DFT results

## aqueous-phase scission of the silicon–nitrogen bond in Si(NH2)3-NHCH3 (a molecular model for SiCN) by the HF2⁻ ion, 3 additional explicit H₂O, etchant at 1 mol L⁻¹, associative reaction path
ωB97M-V/SMD//B3LYP-D4 results
remark: this method missed its lab check; ωB97M-V's Si-N barriers are far below those from measured etch rates
gas-phase electronic contribution to the activation free energy at 25 °C: -9.8 kJ mol⁻¹
contribution of implicit solvation to the free energy of activation at 25 °C: -42.9 kJ mol⁻¹
ZPE contribution to ΔG‡ at 25 °C: 25.1 kJ mol⁻¹
thermal enthalpy correction to ΔG‡ (excluding ZPE) at 25 °C: -4.2 kJ mol⁻¹
activation entropy term −TΔS‡ at 25 °C: 61.0 kJ mol⁻¹

## aqueous cleavage of the Si-O bond of Si(CH(CH3)2)(OH)2-OSiH3 (a cluster model of a low-k film or a silane's monolayer) by water, pure water, 3 explicit water molecules added, via the associative pathway
ωB97M-V/SMD//B3LYP-D4 results
remark: this method missed its lab check
gas-phase electronic contribution to the activation free energy at 25 °C: 29.9 kJ mol⁻¹
contribution of implicit solvation to the free energy of activation at 25 °C: 12.6 kJ mol⁻¹
ZPE contribution to ΔG‡ at 25 °C: 15.9 kJ mol⁻¹
thermal enthalpy correction to ΔG‡ (excluding ZPE) at 25 °C: -7.0 kJ mol⁻¹
activation entropy term −TΔS‡ at 25 °C: 60.8 kJ mol⁻¹

## bond-breaking attack by aqueous H2O2, whose O–O bond stays intact, on the Ti–O bond of the Ti-silicate model cluster Ti(OH)3–OSi(OH)3, extra explicit waters: 3, etchant: 1 M, path: new group binds to the metal first
ωB97M-V/SMD//B3LYP-D4 results
remark: this method missed its lab check; a lower path may exist; the metal has fewer neighbors than in many solids, so may react far more easily than its film; the metal may hold too few waters; ωB97M-V's barriers on metals are below measured ones; forms with a further bridge, which can be much lower, were left out
gas-phase electronic contribution to the activation free energy at 25 °C: -89.2 kJ mol⁻¹
contribution of implicit solvation to the free energy of activation at 25 °C: 59.7 kJ mol⁻¹
ZPE contribution to ΔG‡ at 25 °C: 11.8 kJ mol⁻¹
thermal enthalpy correction to ΔG‡ (excluding ZPE) at 25 °C: -6.3 kJ mol⁻¹
activation entropy term −TΔS‡ at 25 °C: 68.3 kJ mol⁻¹

## H3PO4-induced splitting of Si(NH2)3-NHSi(CH3)3 (SiCN model cluster) at its Si–N bond under aqueous conditions, 3 additional explicit H₂O, etchant at 1 mol L⁻¹, associative reaction path
ωB97M-V/SMD//B3LYP-D4 results
remark: this method missed its lab check; probably overstates the barrier, as another protonated group would leave first; ωB97M-V's Si-N barriers are far below those from measured etch rates
gas-phase electronic contribution to the activation free energy at 25 °C: -38.7 kJ mol⁻¹
contribution of implicit solvation to the free energy of activation at 25 °C: 107.4 kJ mol⁻¹
ZPE contribution to ΔG‡ at 25 °C: -18.6 kJ mol⁻¹
thermal enthalpy correction to ΔG‡ (excluding ZPE) at 25 °C: 3.4 kJ mol⁻¹
activation entropy term −TΔS‡ at 25 °C: -9.0 kJ mol⁻¹